DFT results

DyAl (Pm-3m, cubic) by DFT (PBEsol) -> near-Fermi-level density of states (DOS, window half-width ≈ 0.2 eV) 4.841 states/eV per atom, Fermi velocity averaged over the Fermi surface 0.640 10⁵ m/s, DOS spin polarization near EF -91.00 %, maximum spin magnetic moment on a single atom 4.729 μB
La3Si2 (P4/mbm, tetragonal), -0.5% biaxial strain in the (110) plane by DFT (PBE) -> near-Fermi-level density of states (DOS, window half-width ≈ 0.2 eV) 1.112 states/eV per atom, elastic strain energy 0.298 meV atom⁻¹, average in-plane stress (tensile positive) -0.374 GPa